Computed values

CoAl(110)/Sc2O3(110) interface by r2SCAN+rVV10 -> spacing 1.25 Å
cubic MgAg(111)/orthorhombic BaSi2O5(100) stack by r2SCAN+rVV10 -> shortest distance across 1.97 Å, interface dipole 2.88 eV
hexagonal MoS2(0001) grown on cubic CdSe(110), coincidence cell 2 by r2SCAN+rVV10 with HSE06 band edges -> valence offset (film less substrate) 0.425 eV, conduction offset (film less substrate) 0.481 eV
Cu(001)/brookite-structured TiO2(110) interface by r2SCAN+rVV10 (remark: this method failed a lab check: a work of adhesion's change between two substrates) -> work of separation 0.910 J/m², work of adhesion (at most twice the metal's surface energy) 0.914 J/m², contact angle 123 degrees